r²SCAN+U+rVV10 gives CrVO2(OH)2 in C2/m a net magnetization of 0.00 μB/atom.
r2SCAN predicts that a tetragonal LiInPb2(221) slab in P4/mmm has a surface energy σ of 0.39 J m-2.
r2SCAN predicts that c-zirconium(IV) nitride in I-43d (temperature: 300, doping: 20) has a N_v*K* for electrons (n = 10²⁰ cm⁻³, T = 300 K) of 1.8, a peak σS² along the most favorable axis relative to σS² along the least favorable axis at equal n-type doping (300 K) of 1.0, a p-type Fermi surface complexity factor N_v*K* at 10²⁰ cm⁻³ and 300 K of 2.2 and a best-to-worst-axis S²σ ratio at 300 K, at the hole concentration that maximizes the best-axis S²σ of 1.0.
HSE06 predicts that CH in R-3m has a calculated energy band gap of 4.74 eV.
r²SCAN+rVV10 predicts that orthorhombic Ac3GeSe2 in Immm has a calculated density of 7.74 g/cm³, an E_compound − E_competing phases of -16 meV per atom, an energy of cohesion of 5.34 eV per atom and a DOS at the Fermi level of 0.30 per eV per atom.
r²SCAN+rVV10 predicts that rhombohedral Sr2IrAl in R3m has a shear modulus μ of 10 GPa and a modulus of elasticity in tension of 27 GPa.
r²SCAN+rVV10 gives HgGa2SiAs4 in I-42m a K_0 of 73 GPa.
r2SCAN gives tetragonal PdPtHg2 in I4/mmm an average volume per atom of 17.6 Å³ per atom.